First-principles data

[VASP (LDA)] Al knocked out of AlAs at −1% strain: activation energy for return = 0.575 eV, ΔV_rel of the defect pair = -8.00 Å³
[PBEsol with the dimer method] thallium ejected from its lattice site in InSb under an applied strain of −1%: activation energy for return = 0.798 eV
[PBEsol with the dimer method] mercury ejected from its lattice site in GaP under an applied strain of −2.5%: activation energy for return = 0.124 eV
[PBEsol with the dimer method] Cd knocked out of GaSb at −2.5% strain: activation energy for return = 0.209 eV
[PBEsol with the dimer method] cadmium ejected from its lattice site in InP under an applied strain of −2.5%: activation energy for return = 0.516 eV
[PBEsol with the dimer method] crystalline silicon at +2.5% lattice strain with one Si atom knocked off its site: activation energy for return = 0.789 eV
[PBEsol with the dimer method] thallium ejected from its lattice site in GaSb under an applied strain of +1%: activation energy for return = 0.525 eV
[PBEsol with the dimer method] mercury ejected from its lattice site in GaSb under an applied strain of −1%: activation energy for return = 0.0223 eV
[PBEsol with the dimer method] aluminum ejected from its lattice site in GaAs under an applied strain of +0.3%: activation energy for return = 0.453 eV
[PBEsol with the dimer method] zinc ejected from its lattice site in GaP under an applied strain of −2%: activation energy for return = 0.324 eV
[PBEsol with the dimer method] mercury ejected from its lattice site in GaAs under an applied strain of −2.5%: activation energy for return = 0.0853 eV
[PBEsol with the dimer method] cadmium ejected from its lattice site in GaP under an applied strain of −2.2%: activation energy for return = 0.441 eV
[VASP (LDA)] cadmium ejected from its lattice site in InSb under an applied strain of −2.5%: activation energy for return = 0.287 eV, ΔV_rel of the defect pair = -29.5 Å³
[PBEsol with the dimer method] silicon ejected from its lattice site in SiC under an applied strain of −1%: activation energy for return = 1.17 eV
[PBEsol with the dimer method] aluminum ejected from its lattice site in InSb under an applied strain of −2%: activation energy for return = 0.382 eV
[PBEsol with the dimer method] GaAs with one Zn atom knocked off its site: activation energy for return = 0.178 eV